Simulation summary

formula	system	functional	remark	segregation energy from the same defect in bulk TiSi2 (negative if bound) [eV]
diffusion of the interstitial N along the coincidence interface of C54 TiSi2(001) with two sheets of graphene	matched at 1:4 surface cells, rotated by 0.1°, graphene strained by -2.8% and -3.4%, with a the shortest axis and c the longest	RPBE+D4	the same calculation in r2SCAN missed its lab check; an idealized interface	-1.94